Simulation summary

low-density a-InGaZnO₄ model with ρ = 4.75 g·cm⁻³, O atom (neighbours Zn at 1.89 Å (which has 3 O), Ga at 1.92 Å (4 O), Ga at 2.13 Å (5 O), In at 2.22 Å (5 O); 1.81 Å from the defect) at an O vacancy (charge +2; the missing O was bonded to 1 In, 1 Ga and 2 Zn; nearest metals Zn at 2.0 Å, Ga at 2.1 Å, Zn at 2.1 Å, In at 2.9 Å and Zn at 3.1 Å) by r2SCAN meta-GGA (remark: such values missed their lab check; a learned potential made the glass) => C_Q (e²qQ/h) of ¹⁷O -1.93 MHz, η_Q 0.82